Computed values

1. a Si dangling bond (backed by two O and one Si) near the interface of SiO2 on Si(110), 1.4 Å into the amorphous SiO2 from interface 1, total charge 0, reaction: among the atoms of Si• + H2S, a step that breaks S-H and forms Si-H: HISS + transition-state theory with a kT/h prefactor (remark: one path at one site in one model; a more direct path may be much lower; the reactants have a lower arrangement; not checked against measurements) base-10 logarithm of the zero-point-corrected forward rate in s⁻¹ at 125 °C 10.6, base-10 logarithm of the zero-point-corrected forward rate in s⁻¹ at 400 °C 11.8